Computed values

Compound; Space group; Method; Reflectivity (450 nm) [%]; Reflectivity (550 nm) [%]; Reflectivity (633 nm) [%]; Reflectivity (650 nm) [%]
La2Ni4CuSb3; P-4m2; r²SCAN; 40; 44; 46; 47
Ca2Ni3AlP4; P-4m2; r²SCAN; 41; 36; 36; 36
ScCuZn11; C2/m; r²SCAN; 63; 59; 60; 60
LaNiCuZn; R3m; r²SCAN; 54; 58; 61; 62
Ti4CuSnC2; P-6m2; r²SCAN; 47; 46; 49; 48
WCo3Ni4; I4/mmm; r²SCAN; 65; 66; 68; 68
Ti3Ta2B6; Cmmm; r²SCAN; 46; 49; 52; 52
LaZnZr2N4; Cmcm; r²SCAN; 24; 18; 21; 21
Zr6GaSn2; P-62m; r²SCAN; 44; 40; 57; 59
Y2RhIr3Si4; P-4m2; r²SCAN; 43; 46; 52; 52
VW2Mo2; C2/m; r²SCAN; 56; 56; 58; 59
Ta5VW6; Immm; r²SCAN; 51; 51; 54; 56
LaAuSn2; P21/m; r²SCAN; 56; 55; 55; 56
LaScPt2Ga2; P-3m1; r²SCAN; 43; 38; 52; 53
La5As4Te; Immm; r2SCAN+rVV10; 33; 32; 34; 34
SrNi4Sb2; R-3m; r²SCAN; 39; 45; 53; 54